{"formula": "clean RuO2(110)", "case": "surface Ru atom (bonded to 5 O; 1.4 Å below the surface's top heavy atom; one of 6 alike)", "xc": "PBEsol ΔSCF on r2SCAN+rVV10 geometries", "remark": "its calibration, in a metal, may not carry over", "binding energy Eb of the ruthenium 3d5/2 level with respect to the Fermi energy after calibration to one experimental line [eV]": 280.47}
{"formula": "cyclo[C(CH2CH3)CH2CH2CH2CHCH](ads) on Mo(110)", "xc": "optB88-vdW//rev-vdW-DF2", "remark": "the same calculation in rev-vdW-DF2 missed its lab check", "formation energy ΔEf with respect to gaseous CH4 and H2 [eV]": 5.02}
{"formula": "atomic I adlayer on Al-terminated Al3Ta(110)", "case": "1.4 nm² cell", "xc": "optB88-vdW//rev-vdW-DF2", "remark": "not checked against measurements; at best metastable in rev-vdW-DF2; may be far too high, as forms that rebuild the surface were set aside", "adsorbate formation energy averaged over the layer, 7.9 nm⁻², with the chemical potential set by I2(g) [eV]": -1.20}
{"formula": "hydrolysis of the Si-Si bond in SiH2(OH)-SiH2F (a cluster model of silicon) in aqueous solution", "case": "3 further explicit waters, in pure water, associative path", "xc": "DLPNO-CCSD(T)/CBS//B3LYP-D4 plus ωB97M-V/SMD solvation", "remark": "this method missed its lab check", "reactant-complex free energy at 25 °C, referenced to the free reactants [kJ mol⁻¹]": 18.1, "G(TS1) − ΣG(isolated reactants) at 25 °C (Si–O bond formation and 2 H transfers) [kJ mol⁻¹]": 90.0, "Gibbs free energy of the intermediate (adduct) relative to the separated reactants at 25 °C [kJ mol⁻¹]": 85.7, "ΔG(25 °C) for separated reactants → TS2 (2 H transfers accompanying Si–Si cleavage) [kJ mol⁻¹]": 117.3, "ΔG(separated reactants → product complex) at 25 °C [kJ mol⁻¹]": -99.0}